First-principles data

| formula | system | method | remark | energy change on moving the solute from a substitutional site in bulk Cu to the most stable segregation site [eV] |
|---|---|---|---|---|
| titanium at a Σ = 17 (410)[001] symmetrical tilt boundary in an fcc copper bicrystal | one solute atom per 0.79 nm² | DFT (r2SCAN) | this method missed its lab check | -0.84 |